formula & space group & system & method & remark & result \\
\hline
AlInO3 & - & (100)-oriented slab, ~10 Å thick, indexed on the ordered crystal's axes, outermost O replaced by Se & HSE06 & - & calculated minimum vertical band gap 2.051 eV \\
monoclinic HgCd5Se5Te & Cm, No. 8 & V(Se)^0 (site 5 of 5), 36 atoms per supercell, pure elements as reference & PBEsol & - & formation energy E_f 2.02 eV \\
LaRhNiGa2 & P4/nmm & (100) surface, 6.4 Å film & PBEsol & doubtful & density of states within about 0.2 eV of the Fermi energy 0.739 states/eV per atom \\
rhombohedral InSc3S6 & R3, No. 146 & As(S) (site 2 of 2), 4.17% As substitution & HISS & - & calculated largest energy gap near the Fermi level 1.734 eV; calculated electronic gap between occupied and empty levels 1.734 eV; net μ_spin per cell 1 Bohr magnetons; largest local spin magnetic moment μ_spin 0.465 Bohr magnetons \\